DFT results

At the optB88-vdW level, PtCuAl2 (space group Imm2) (on the lattice of NiCuAl2) shows a calculated bandgap energy of 0.0 eV.
According to r2SCAN+D3(BJ), AgSb2Br12 (space group P-1) (+1.2% biaxial strain in the (001) plane) has a V/N of 31 Å3/atom.
At the r2SCAN level, B1 cadmium oxide shows a ρ_calc of 8.088 g/cm³, an average nearest-neighbor distance of 2.362 Å, a lattice constant a of 4.724 Å and a shortest Cd nearest-neighbor distance of 2.362 Å. When it is measured, the density is 8.15 g/cm³ (293 K, crystalline) and a = 4.695 Å (cubic).
At the HSE06 level, NiCrSb2 (space group P63/mmc) (on the lattice of NiWSb2) shows a D(E) averaged from about 0.2 eV below to about 0.2 eV above E_F of 0.414 states/eV per atom, a spin polarisation in the vicinity of the Fermi level of -15.46 % and a highest spin moment of any atom of 3.793 μ_B.
At the SevenNet-0 (machine-learned potential) level, Ga2AlNAs2 (space group P3m1) shows an E_form of -0.2 eV atom⁻¹.
At the MS2 level, barium magnesium tantalate (space group P-3m1) shows a conduction-band effective mass of 0.71 m0.
At the rev-vdW-DF2 level, SiNH6F (space group R3m) (at 2 GPa) shows a median energy of optical transitions of 9.865 eV.
According to optB88-vdW, ZnMgGe (space group P63/mmc) (remark: doubtful) has a D(E) averaged from about 0.2 eV below to about 0.2 eV above E_F of 0.263 states/eV per atom.